## EuGa4 (space group I4/mmm)
r2SCAN meta-GGA results
magnetic moment on the europium atom: 6.86 μ_B

## Cu1 Ho2 K1 Se4 (space group #63)
r2SCAN+rVV10 results
remark: 4f levels left out
theoretical minimum direct band gap: 1.22 eV

## Cu4 Dy1 In1 (space group #216)
r2SCAN meta-GGA results
450 nm reflectance: 62 %
550 nm reflectance: 70 %
633 nm reflectance: 73 %
650 nm reflectance: 73 %

## Br2 Cl4 Pu1 Rb2 (space group #12)
r2SCAN+rVV10 shifted to the HSE06 gap results
threshold energy for direct absorption of 1 per micrometer: 2.75 eV
theoretical E_onset − Eg: 0.10 eV
threshold energy for direct absorption of 10 per micrometer: 4.15 eV
linear absorption coefficient (direct transitions, 589 nm): 0.00 per μm
ideal solar conversion efficiency of a 0.5 micron thick PV cell without phonon-assisted absorption: 5.1 %

## Rb2PaSb2S6 (space group C2/m)
r2SCAN+rVV10 results
abs(m_spin) on Pa (SOC): 0.84 μ_B
total spin moment M_spin with spin–orbit coupling (SOC): 0.92 μB per formula unit

## Cu9 In2 Mg1 (space group #166)
r2SCAN meta-GGA results
formation energy from the elements: -0.01 eV per atom

## SrNiRu2O8 (space group C2/m)
HSE06 hybrid DFT results
maximum absolute local magnetic moment on Ni (atomic-sphere integration): 1.63 μ_B
maximum absolute local magnetic moment on Ru (atomic-sphere integration): 0.78 μ_B
maximum absolute local magnetic moment on O (atomic-sphere integration): 0.21 μ_B

## Br6 Ir1 K2 Tl1 (space group #148)
HSE06 hybrid DFT results
theoretical bandgap: 2.68 eV

## MgRuZn2 (space group P4/mmm)
r2SCAN meta-GGA results
DOS at EF: 0.42 per eV per atom

## Pt5In2S6 (space group P21/c)
r2SCAN meta-GGA results
band gap pressure coefficient: -48.4 meV/GPa
theoretical dE_g/d ln V: 3.30 eV
theoretical direct-gap volume deformation potential aV: 3.27 eV
bulk modulus under hydrostatic loading: 68.3 GPa

## O7 Pr3 Sb1 (space group #63)
HSE06 hybrid DFT results
remark: 4f levels left out
theoretical bandgap: 4.55 eV

## Bi1 Cs1 Mg1 Se3 (space group #11)
r2SCAN+rVV10 results
principal EFG component Vzz at the Cs site: -4.62 ×10²¹ V/m²
EFG asymmetry parameter η at the Cs site: 0.86
magnitude of the Cs quadrupole coupling constant: 0.383 MHz
highest nuclear quadrupole resonance frequency of cesium: 0.076 MHz
principal EFG component Vzz at the Bi site: -11.3 ×10²¹ V/m²
EFG asymmetry parameter η at the Bi site: 0.17

## manganese phosphorus trisulfide (MnPS₃) (space group #14)
r2SCAN shifted to the HSE06 gap results
refractive index n along [010] at λ = 589 nm: 2.48
index of refraction at 589 nm for light polarized 44° from the c-axis: 2.48
refractive index at 589 nm in a direction 19° from the a axis: 2.63

## Sr2HfTe4 (space group Pbam)
r2SCAN+rVV10 results
principal EFG component Vzz at the Sr site: 3.77 ×10²¹ V/m²
EFG asymmetry parameter η at the Sr site: 0.91
magnitude of the Sr quadrupole coupling constant: 27.8 MHz
highest nuclear quadrupole resonance frequency of strontium: 4.30 MHz
principal EFG component Vzz at the Hf site: -16.2 ×10²¹ V/m²
EFG asymmetry parameter η at the Hf site: 0.09

## As2 Fe4 Hf1 (space group #136)
r2SCAN meta-GGA results
As 4p orbital occupancy per atom: 3.9
occupied As 4p band centre relative to EF: -5.22 eV

## Ga1 Hf2 Ru3 (space group #123)
r2SCAN meta-GGA results
Hf 5d orbital occupancy per atom: 2.8
occupied Hf 5d band centre relative to EF: -2.67 eV
Ru 4d orbital occupancy per atom: 7.4
occupied Ru 4d band centre relative to EF: -2.25 eV
Ga 4s orbital occupancy per atom: 1.0
occupied Ga 4s band centre relative to EF: -7.21 eV